Computed values

## Ru(acac)2(CO)₂* → Ru(acac)2(CO)* + CO* step on ruthenium (101̄5) bearing 5.9 adsorbed O atoms per nm², 1.69 nm² cell, acac: acetylacetonate
RPBE//rev-vdW-DF2 results
remark: the layer rearranges into a higher form than its reference, and a lower one may exist; the search may have missed a lower arrangement of the layer; the reactant is unbound in this method, so this means little; the top lies below the separated reactants or products
activation barrier from the adsorbed reactant: -0.01 eV

## Ga₂O₃ in the amorphous state, Ga atom (neighbours O at 1.87, 1.93, 1.97 and 1.99 Å; H at 1.63 Å; nearest metal Ga at 3.02 Å; 1.63 Å from the defect) at interstitial H (charge -1; as H on metal; nearest metals Ga at 1.6 Å, Ga at 1.8 Å, Ga at 2.8 Å, Ga at 2.9 Å and Ga at 3.0 Å)
HSE06 on r2SCAN geometries results
remark: such values missed their lab check; a learned potential made the glass; usually not the lowest form at this charge
quadrupole coupling C_Q of ⁷¹Ga: 29.6 MHz
field-gradient asymmetry η: 0.71

## Si₂N₂O in the amorphous state, reaction Si-N + HCl → Si-Cl + H-N of one molecule with one Si-N bond, at one 1.72 Å bond picked for a low transition state, with the attacked Si bonded to 1 O and 3 N, and the leaving N to 3 Si at angles of 87° and 122° to the bond, with the molecule beside it, before it reacts
r2SCAN+rVV10 results
remark: a learned potential made the glass
Bader charge of the attacked Si: 3.13 e
Bader charge of the leaving N: -2.26 e
Bader charge of the molecule's Cl: -0.38 e
Bader charge of the transferred H: 0.32 e

## α-aluminium oxide (No. 167), Zn_Al–Zn_Al pair, charge -1, spin 1/2, about C1 symmetry, nucleus: O with 3 Al at 1.82 to 1.95 Å and 1 Zn at 2.15 Å, 2.78 Å from the atom with the most spin
hybrid DFT (HSE06) results
remark: HSE06, which gave the structure, may spread the hole too far; the sign means little, as η is near 1
quadrupole coupling eQVzz/h of ¹⁷O: 1.46 MHz
field-gradient asymmetry η: 0.93

## added nitrogen atom in amorphous Ir₄₅Ta₅₅, mean over cells
r2SCAN on a learned potential's geometries results
remark: a learned potential made the glass; too high, as those sites weren't relaxed in DFT
median energy of its other sites above the most stable: 2.77 eV

## rutile magnesium difluoride, Pb_Mg center
hybrid DFT (HSE06) results
zero phonon line (electron capture at charge +1): 6.56 eV
relaxation energy (electron capture at charge +1): 1.82 eV
mean phonon energy (electron capture at charge +1): 66 meV
lower bound on the Huang Rhys factor (electron capture at charge +1): 27.5
classical barrier to nonradiative capture (electron capture at charge +1): 3.09 eV
emission peak if radiative (electron capture at charge +1): 4.74 eV

## a-In–Ga–Zn–O with cation ratio In:Ga:Zn = 1:4:1, O atom (bonded to 2 Ga and 1 Zn at 1.86 to 2.08 Å), defect-free, quenched sample 3
HSE06 on r2SCAN geometries results
remark: such values missed their lab check; a learned potential made the glass
quadrupole coupling C_Q of ¹⁷O: 4.92 MHz

## InAl3As4 (P-43m), Na on Al's site, an ordered alloy
DD-RSH-CAM results
remark: not converged with the cell's size
emission width at 300 K (electron capture at charge -1): 0.29 eV

## aqueous oxidation of the Ge-Ge bond of Ge(OGeH3)(GeH3)2-GeH3 (a cluster model of germanium under its native oxide) by HO2⁻, 3 further explicit waters, etchant at 1 mol/L, multistep oxidation
r2SCAN-D4/SMD//B3LYP-D4 results
remark: this method missed its lab check
Gibbs energy of the reactant complex relative to the separated reactants (25 °C): 14.7 kJ/mol
Gibbs energy of the intermediate relative to the separated reactants (adduct, 25 °C): 15.9 kJ/mol
Gibbs energy of the second transition state relative to the separated reactants (Ge-O forms, Ge-Ge breaks and O-O breaks, 25 °C): 33.1 kJ/mol
Gibbs energy of the product complex relative to the separated reactants (25 °C): -345.0 kJ/mol

## a bilayer of MoSSe (Se-Mo-S from the bottom) on MoSSe (S-Mo-Se from the bottom) sliding from AbA BcB to AbA CaC stacking, at +2% biaxial strain, sites lettered from the bottom, anions in capitals
r2SCAN+rVV10 results
remark: not checked against measurements
sliding barrier per area: 1.551 meV/Å²
peak interlayer shear stress: 412 MPa
2D elastic constant C11 of one layer: 114.5 N/m
2D elastic constant C12 of one layer: 28.1 N/m

## amorphous InZnO_x (In/Zn = 5/1), O atom (neighbours In at 2.14 Å (which has 6 O), In at 2.15 Å (5 O), In at 2.15 Å (6 O), In at 2.17 Å (6 O)), defect-free, quenched sample 7, rearranged to a lower form, 1 eV broadening, energy scale calibrated to ZnO's measured peak
r2SCAN with a full core hole results
remark: such values missed their lab check; a learned potential made the glass
onset of the O K-edge absorption (where the cross-section reaches 0.25 Mb): 531.86 eV
centroid of the O K-edge absorption (over 528 to 548 eV): 538.64 eV
peak energy of the O K-edge absorption (1st of 4 peaks): 533.4 eV
peak energy of the O K-edge absorption (2nd of 4 peaks): 535.9 eV
peak energy of the O K-edge absorption (3rd of 4 peaks): 538.8 eV
peak energy of the O K-edge absorption (4th of 4 peaks): 543.9 eV

## N_3≡As configuration, As substituting for the dangling-bond Si, near the interface of Si₃N₄ on the polar GaN faces, 5.1 Å into the amorphous Si3N4 from interface 2, the N face, (000-1), of GaN against Si3N4
DFT (r2SCAN) results
remark: one site in one model; the same calculation in HSE06 missed its lab check
transition level above valence band of GaN (0/-1): 2.08 eV

## the reaction Al(CH3CH(CH2)CH3)2(Me-amd)* → Al(CH3CH(CH2)CH3)(Me-amd)* + CH3CH(CH2)CH3* on Al-terminated Ni2Al3(10-11), Me-amd: N,N'-dimethylacetamidinate
rev-vdW-DF2 results
remark: this method missed its lab check; the barrier may be too low, as DFT didn't follow the whole path
activation barrier from the adsorbed reactant: 0.41 eV
energy of the transition state relative to the gas-phase reactant: -1.94 eV

## amorphous In-Zn oxide (In:Zn = 1:3), O atom (neighbours Zn at 2.05 Å (which has 5 O), In at 2.13 Å (6 O), In at 2.14 Å (6 O), In at 2.28 Å (6 O); 2.55 Å from the defect) at an O vacancy holding one H (charge -1; as H on metal; the missing O was bonded to 1 In and 3 Zn; nearest metals Zn at 1.3 Å, In at 2.0 Å, Zn at 2.1 Å, Zn at 2.3 Å and Zn at 3.1 Å)
DFT (r2SCAN) results
remark: not checked against measurements; a learned potential made the glass; it may ionize in a larger cell; metals trap two of the electrons, and in HSE06 such forms are almost never as stable as charge +1; without the cell's charged background, about 0.2 eV higher per unit of positive charge; with the core hole its sign may differ
initial-state O 1s binding-energy shift (relative to its element's mean in the defect-free film): -0.49 eV
initial-state O 1s binding-energy shift (relative to the same atom without the defect): -0.65 eV

## beta-trisilicon tetranitride (No. 176), B_Si–Al_Si pair, charge -1, spin 1/2, about Cs symmetry, nucleus: N with 1 B at 1.59 Å and 2 Si at 1.73 Å, 2.58 Å from the atom with the most spin, mean of 2 alike
PBEsol on HSE06 geometries results
isotropic ¹⁴N hyperfine coupling a: 3.66 MHz
axial ¹⁴N hyperfine coupling b (A∥ = a + 2b): 2.23 MHz
quadrupole coupling eQVzz/h of ¹⁴N: -2.30 MHz
net spin on the atom (in its Voronoi cell): 0.041 electrons

## H loss from adsorbed Si₃H₈ to give SiH₃SiHSiH₃* and H* on the Ni/Si termination of NiSi(111) after preadsorption of 6.9 Cl atoms nm⁻², 1.16 nm² cell
rev-vdW-DF2 results
remark: this method missed its lab check on clean surfaces' barriers; no saddle was found on the path
energy of the proposed path's top relative to the gas-phase reactant: 0.31 eV

## gas-phase ion-pair formation e⁻ + MgCp(SiMe3) → MgCp⁻ + SiMe3⁺ + e⁻
r2SCAN-D4//ωB97X-D3(BJ) results
remark: not checked against measurements
thermochemical threshold energy at 0 K: 7.78 eV

## gas-phase dissociative electron attachment e⁻ + MgCp(iPr) → Mg(iPr) + Cp⁻
PBE0-D3(BJ)//ωB97X-D3(BJ) results
remark: not checked against measurements
thermochemical threshold energy at 0 K: 1.68 eV

## substitutional Al on the Ti site at the Σ5 (210)/[001] STGB of rock-salt TiN, one solute atom per 0.80 nm²
RPBE results
remark: not checked against measurements
segregation energy from a substitutional site in bulk TiN (negative if bound) (most stable site): -0.02 eV

## the aqueous cleavage of the Si-N bond of Si(SiH3)2(NH2)-NHSiH3 (a cluster model of silicon-rich nitride) by water (helped by H3PO4), 3 further explicit waters, etchant at 1 mol/L, associative path
r2SCAN-D4/SMD//B3LYP-D4 results
remark: this method missed its lab check; the change with temperature is unreliable; probably overstates the barrier, as another protonated group would leave first; ωB97M-V's Si-N barriers are far below those from measured etch rates
log10 of the Eyring rate per bond in s⁻¹ (80 °C, 1 mol/L of etchant): 6.9
log10 of the Eyring rate per bond in s⁻¹ (160 °C, 1 mol/L of etchant): 7.9

## perovskite PbTiO3 with 1 Zr for Ti in 8 formula units, stress-free, space group P4mm, pseudocubic axes a ≤ b ≤ c
DFT-PBEsol results
remark: not checked against measurements; functionals give different forms of the perovskite cell; includes local shifts around the defects
mean polar displacement of Ti along a: 0.000 Å
mean polar displacement of Ti along b: 0.000 Å
mean polar displacement of Ti along c: 0.351 Å

## α-cristobalite SiO₂(101) with a single-silanol density of 4.9 nm⁻², reaction Y-O-H* + ZnEt2 → Y-O-ZnEt* + C2H6 (next cycle's ligand exchange; following O-H* + YCp3 → O-Y(C5H5)2* + CpH and then O-Y(C5H5)2* + H2O → O-Y(C5H5)(OH)* + CpH and then O-Y(C5H5)(OH)* + H2O → O-Y(OH)2* + CpH; the grafted Y is bonded to three O and one OH of the surface), 1.63 nm² cell
HSE06-D3(BJ)//r2SCAN+rVV10 results
remark: a surface group had already gained or lost an atom, unlike in the equation; the reference surface relaxed to a lower form; the starting fragment isn't quite the equation's
computed gap of the thin slab with its surface states (before the step): 6.48 eV
highest occupied level of the slab (before the step, relative to vacuum): -7.60 eV
lowest unoccupied level of the slab (before the step, relative to vacuum): -1.12 eV
computed gap of the thin slab with its surface states (at the transition state): 4.61 eV
computed gap of the thin slab with its surface states (after the step, with any gaseous product gone): 5.65 eV
highest occupied level of the slab (after the step, with any gaseous product gone, relative to vacuum): -6.93 eV

## ruthenium incorporated on the aluminum sublattice at the Σ5 (210) symmetric tilt grain boundary about [001] in CsCl-type NiAl, 5.45 solute atoms per nm²
r2SCAN + Landauer transport results
remark: this method missed its lab check on pure metals' clean boundaries; may not be converged
specific resistance added to the clean boundary's: 0.508 fΩ m²
specific resistance: 1.33 fΩ m²
mean electron reflection probability: 57.4 %
Landauer conductance per area: 0.4331 ×10¹⁵ S/m²

## formation of IrH(Me-amd)(SiHCl₂)(CO)₂ from Ir(Me-amd)(CO)₂ and SiH₂Cl₂ by gas-phase oxidative addition, Me-amd: N,N'-dimethylacetamidinate
ωB97X-D3(BJ) results
Hirshfeld charge on the Ir in the first reactant: 0.06 e
Si-H distance (reacting bond in the second reactant): 1.47 Å
Si-H Mayer bond order (reacting bond in the second reactant): 0.94
Hirshfeld charge on the Si in the second reactant: 0.35 e

## abstraction reaction SiH₂Cl₂ + GeH₃ → SiH₂Cl + GeH₃Cl in the gas phase
CCSD(T)//ωB97X-D3(BJ) results
reaction enthalpy at 298 K: 54.1 kJ/mol

## short-circuited Pd(111)/wurtzite Zn₀.₆₇Mg₀.₃₃O(0001)/Pd(111) capacitor, 8 cation planes thick, ordered alloy with zigzag chains of the rarer cation, fcc Pd strained to fit the film, abrupt single-domain model, planes counted from the interface that the polarization points away from
r2SCAN+rVV10 results
remark: not checked against measurements
out-of-plane polar cation-anion offset in cation plane 7: 0.61 Å
out-of-plane polar cation-anion offset in cation plane 8: 0.67 Å

## niobium disilicide (NbSi₂) (No. 180), Be_Nb center
PBEsol on r2SCAN geometries results
remark: not checked against measurements
solution energy (against bulk Be and bulk Nb): 3.72 eV

## amorphous In-Zn oxide (In:Zn = 1:2), O atom (bonded to 2 In and 2 Zn; 3.00 Å from the defect) at an O vacancy holding one H (charge +1; as H on metal; the missing O was bonded to 5 Zn; nearest metals Zn at 1.9 Å, Zn at 2.0 Å, Zn at 2.1 Å, Zn at 2.4 Å and Zn at 2.5 Å)
DFT (r2SCAN) results
remark: such values missed their lab check; a learned potential made the glass
quadrupole coupling C_Q of ¹⁷O: -3.12 MHz
field-gradient asymmetry η: 0.87

## 2H-MoTe2 (P63/mmc) with Se on 2.08% of the Te sites (5.4×10²⁰ cm⁻³), bulk layered crystal, periodic array of neutral dopants, at the undoped r2SCAN+rVV10 lattice, no spin-orbit coupling
r2SCAN on r2SCAN+rVV10 geometries results
remark: not checked against measurements
dopant scattering potential for electrons (rms matrix element times cell volume, between states 0.59 Å⁻¹ apart and 0.02 eV from the band edge): 4 eV Å³

## aqueous-phase HCl attack cleaving the Ge–N linkage of the GeF₃-NHGe(OH)₃ cluster representing an oxidized germanium nitride surface, 3 further explicit waters, etchant at 1 mol/L, its parts already together, associative path
ωB97M-V/SMD//B3LYP-D4 results
remark: this method missed its lab check
Gibbs energy of the fourth intermediate relative to the separated reactants (adduct, 25 °C): -52.3 kJ/mol
Gibbs energy of the product complex relative to the separated reactants (25 °C): -64.2 kJ/mol

## Si(110):F (1 F per top Si), etch step (*Si)(*SiF)2SiF + Cl(g) → (*Si)(*SiF)SiClF + *SiF• (Cl• breaking the Si-Si chain bond), 1.25 nm² cell
r2SCAN+rVV10 results
remark: other bonds change too; the saddle covers only a later part of the step; the saddle may be that of another motion
change in the cell's outward dipole (at the transition state, from the surface before the step): 0.18 e Å
Hirshfeld charge of the reacting Cl atom (at the transition state): -0.02 e

## pristine nickel (111) substrate, C atom (in C2H5; bonded to 3 H and C) of the adsorbed product of the step ZnEt2 → ZnEt* + Et*, coverage 1.20 per nm²
r2SCAN ΔSCF on r2SCAN+rVV10 geometries results
remark: not checked against measurements; the product may have lower forms
core-level C 1s binding-energy shift (relative to C bonded to 3 H and C in gaseous ZnEt2, after adding the adsorbate-free surface's work function): -1.06 eV
initial-state part of the C 1s shift (relative to C bonded to 3 H and C in gaseous ZnEt2, after adding the adsorbate-free surface's work function): 1.36 eV
final-state (screening) part of the C 1s shift (relative to C bonded to 3 H and C in gaseous ZnEt2, after adding the adsorbate-free surface's work function): -2.42 eV